{"compound": "Pt8 V1(110) surface", "space_group": "I4/mmm", "system": "11.7 Å thin film", "method": "PET-OMat-S (machine-learned potential)", "surface energy σ [J/m^2]": 1.80}
{"compound": "ZnGePAs", "space_group": "Cc", "system": "(010) surface, 7.8 Å film", "method": "HSE06", "calculated direct gap E_g,dir [eV]": 1.660}
{"compound": "Cu1 Ga1 La1 Ni1(112̄0) surface", "space_group": "R3m", "system": "6.3 Å thin film", "method": "HSE06", "calculated bandgap [eV]": 0.00}
{"compound": "Ru5Pt4", "space_group": "I4/mmm", "system": "(110) surface, 11.5 Å film", "method": "OFR2", "remark": "doubtful: it includes the strain energy of another functional's geometry", "surface energy σ [J/m^2]": 2.37}
{"compound": "As1 In2 P1", "space_group": "Pmm2", "system": "neutral missing phosphorus atom (v_P) (site 2 of 3), 32-atom supercell, elemental reference states", "method": "optB88-vdW", "remark": "doubtful: it includes the strain energy of another functional's geometry", "defect formation enthalpy ΔH_f [eV]": 1.86}
{"compound": "Ir1 Pd3 Sc4", "space_group": "P4/mmm", "method": "r2SCAN+SOC", "DOS within ~0.4 eV of E_F [states/eV per atom]": 0.597}
{"compound": "Cu3 S4 Sb1", "space_group": "Pmn2₁", "system": "mercury at the copper position (Hg_Cu) (site 1 of 2), site fraction 1/12", "method": "r2SCAN+rVV10", "DOS within ~0.4 eV of E_F [states/eV per atom]": 0.331}
{"compound": "Ge5 Sn3", "space_group": "P4̄m2", "system": "neutral missing germanium atom (v_Ge) (next to 4 Sn), periodic cell with 32 atoms", "method": "r2SCAN", "DOS within ~0.4 eV of E_F [states/eV per atom]": 0.213}
{"compound": "Ag3 K3 Sb2", "space_group": "R3̄m", "system": "germanium at the antimony position (Ge_Sb), site fraction 1/8", "method": "r2SCAN+rVV10", "calculated largest gap near E_F [eV]": 0.920, "calculated highest occupied to lowest unoccupied eigenvalue gap [eV]": 0.000}
{"compound": "N8 Nb1 Ta7", "space_group": "P6̄m2", "method": "HSE12s", "cell volume per atom [Å³/atom]": 10.4}
{"compound": "As1 La1 Ni1 Rh1 Sn1(100) surface", "space_group": "P4/nmm", "system": "6.4 Å thin film", "method": "r2SCAN", "mean nearest-neighbour distance [Å]": 2.560, "geometric slab thickness excluding atomic radii [Å]": 4.802, "minimum atomic pair distance r_min [Å]": 2.302}
{"compound": "Br6 Mg1 Rb1 Sb1(112̄0) surface", "space_group": "P312", "system": "3.5 Å thin film", "method": "r2SCAN", "remark": "doubtful: the cell's symmetry or starting geometry may have kept it from a lower structure", "ionisation energy [eV]": 6.62}
{"compound": "Al1 Au2 Ca1(112̄0) surface", "space_group": "R3̄m", "system": "4.5 Å thin film", "method": "rev-vdW-DF2", "remark": "doubtful", "DOS within ~0.2 eV of E_F [states/eV per atom]": 0.343}
{"compound": "Se10 Sn4 Ti1", "system": "neutral missing selenium atom (v_Se) (site 1 of 5) in a sheet, 30-atom supercell, elemental reference states", "method": "PET-OMat-S (machine-learned potential)", "defect formation enthalpy ΔH_f [eV]": 0.84}
{"compound": "Ga1 Ni2 Y1", "space_group": "R3̄m", "method": "r2SCAN", "cell volume per atom [Å³/atom]": 16.5}
{"compound": "Co1 Ni2 Pd1", "space_group": "P6̄m2", "method": "HSE06", "calculated bandgap [eV]": 0.00}
{"compound": "Pt1 V8(101) surface", "space_group": "I4/mmm", "system": "11.4 Å thin film", "method": "r2SCAN", "DOS within ~0.2 eV of E_F [states/eV per atom]": 1.038}
{"compound": "Hg1 Se6 Sn5", "space_group": "C2/m", "method": "r2SCAN", "DOS within ~0.4 eV of E_F [states/eV per atom]": 0.259}
{"compound": "Ag3 Au1 Ba1 Mg6", "space_group": "P6̄m2", "method": "PET-OMAD-S (machine-learned potential)", "polycrystalline shear modulus in the Voigt-Reuss-Hill approximation [GPa]": 21.54, "Young's modulus E in the Hill approximation [GPa]": 56.38, "C11 [GPa]": 74.68, "C12 [GPa]": 36.13, "C13 [GPa]": 37.11, "C33 [GPa]": 71.79}
{"compound": "Ag1 F4 Sc1(010) surface", "space_group": "P2₁/c", "system": "7.8 Å thin film", "method": "LDA", "calculated bandgap [eV]": 2.40}
{"compound": "VNi8", "space_group": "I4/mmm", "system": "(110) surface, 10.4 Å film", "method": "PBEsol", "surface energy σ [J/m^2]": 2.57}
{"compound": "Ga1 In1 S1 Te1", "space_group": "P6̄m2", "system": "iodine at the tellurium position (I_Te), site fraction 1/8", "method": "HSE06+D3(BJ)", "calculated largest gap near E_F [eV]": 0.633, "calculated highest occupied to lowest unoccupied eigenvalue gap [eV]": 0.000}
{"compound": "F8 Ni1 Y2", "space_group": "C2/m", "method": "HSEsol", "net spin moment [μ_B/atom]": 0.18}
{"compound": "scheelite LuVO₄", "system": "yttrium at the lutetium position (Y_Lu), site fraction 1/4", "method": "r2SCAN", "energy of substitution [eV]": -0.25}